Simulation summary

DFT-r2SCAN run on InGaZnO4 quenched into the amorphous state at 270 K ps⁻¹, O atom (bonded to 1 In and 2 Ga; 2.65 Å from the defect) at interstitial H (charge +1; as a hydroxyl; nearest metals Zn at 2.3 Å, Zn at 2.5 Å, Ga at 2.7 Å, Ga at 3.0 Å and In at 3.0 Å) (remark: such values missed their lab check; a learned potential made the glass) finished: electric quadrupole coupling constant C_Q of the O-17 nucleus = 4.40 MHz, electric-field-gradient (EFG) asymmetry η = 0.55
RPBE//r2SCAN+rVV10 run on uncovered TiN(100) surface, reaction Zr(NEtMe)4 → Zr(NEtMe)3* + NEtMe* (dissociative adsorption), slab model with a 1.16 nm² lateral cell (remark: not checked against measurements) finished: adsorption energy before reaction (negative if bound) = 1.28 eV, reaction energy with the separated reactants as the zero of energy, to the product = 1.62 eV, ΔE_rxn from the separated reactants to the product, at the most favourable site found = 1.20 eV
PBEsol ΔSCF on r2SCAN+rVV10 geometries run on clean cubic TaN(100) in a distorted geometry, C atom (bonded to 3 H and C; one of 4 alike) of intact adsorbed Zr(NEtMe)4, 0.65 nm⁻² coverage (remark: its lab check passed, but had no case like this; the thin slab distorts; the surface is metastable, as it has a lower form; the slab is probably too thin, so it may be 0.4 eV off; the hole is probably overscreened in this small cell; a charge-transfer final state, so the main line may lie higher) finished: C 1s core-level binding energy (CLBE, Fermi-level reference, aligned to one measured peak) = 286.32 eV
r2SCAN+rVV10 run on dimerized Si0.5Ge0.5(100)-(2×1) with all dimer atoms singly capped by hydrogen, etch step (*Ge)2(*GeH)Si(OH) + H2O(g) → (*Ge)2Si(OH)2 + *GeH2 (H2O breaking the Si-Ge dimer bond), Si site with initial bond lengths Si-O 1.66 Å and Si-Ge 2.39, 2.39, 2.46 Å, breaking the 2.46 Å bond, 1.22 nm² cell (remark: this method missed its lab check on barriers; one random arrangement of the alloy) finished: energy barrier from the adsorbed reactants to the transition state = 1.23 eV
r2SCAN on r2SCAN+rVV10 geometries run on bare GaN(10-10), surface Ga atom (bonded to 3 N, and to Cl of the adsorbate; level with the adsorbate-free surface's top heavy atom; one of 2 alike) beside intact adsorbed ZrCl4, coverage 1.01 per nm² finished: Ga Bader charge (ground state) = 1.59 e, q_Bader(Ga) with the core hole (hole charge included) = 1.88 e
DFT-HSE06 run on Ga vacancy near the Al2O3/In0.5Ga0.5As(110) interface, 9.1 Å deep in In0.5Ga0.5As at the lower interface 2, In0.5Ga0.5As(110)/Al2O3, 4 As neighbours (remark: one site in one model; the defect moves or rebonds away from this site) finished: total spin magnetisation in charge state +1 = 0.00 μ_B, shortest As–As internuclear distance across the vacancy with defect charge q = +1 = 2.47 Å
r2SCAN+rVV10 run on vacuum-separated Hf0.5Zr0.5O2 (111) slab containing 6 cation layers and constructed from the monoclinic structure (space group P21/c), Hf/Zr alternating planes, bare surfaces, 2 Y_Hf and 1 V_O per 49 Å² cell, dopants in the central layers (remark: not checked against measurements) finished: dopant-induced mean bond-vector change of cation layer 1 (counted from each surface and averaged over both faces) = 0.05 Å, dopant-induced mean bond-vector change of cation layer 2 (counted from each surface and averaged over both faces) = 0.10 Å, dopant-induced mean bond-vector change of cation layer 3 (counted from each surface and averaged over both faces) = 0.29 Å
DD-r2SCAN run on HfZrO4 (space group Pc), S on O's site, on the O site with 2 Hf + 2 Zr neighbours at a mean 2.19 Å, net spin 0 μB at charge +4 and 1 μB at charge +3, in a metastable form at charge +3 (remark: it has rearranged away from the named sites; one charge is never the lowest (negative U); an unsure charge correction) finished: (4+/3+) level relative to the valence band maximum = 3.19 eV, (4+/3+) level's depth below the conduction band minimum = 3.14 eV